Compound & System & Theory & Remark & EB(Co 2p3/2) (EF = 0, calibrated to one experimental line) [eV] \\
\hline
uncovered (111) face of CoSi2 with a terminal silicon–cobalt–silicon trilayer & surface Co atom (bonded to 7 Si, and to Ti of the adsorbate; 0.4 Å below the adsorbate-free surface's top heavy atom) beside intact adsorbed TiCl4, θ = 0.91 nm⁻² & RPBE ΔSCF on r²SCAN+rVV10 geometries & its lab check passed, but had no case like this; its calibration, in a metal, may not carry over; at best metastable, as a reacted form is lower & 778.79 \\
clean Co(0001) & surface Co atom (bonded to 9 Co, and to Mo of the adsorbate; level with the adsorbate-free surface's top heavy atom) beside reacted MoO2Cl2 (split into ClMoO2 (on Co) and Cl (on Co)), θ = 1.19 nm⁻² & r²SCAN ΔSCF on r²SCAN+rVV10 geometries & its lab check passed, but had no case like this; its calibration, in a metal, may not carry over; other products may be lower; about the mean of a spin-split line & 778.55 \\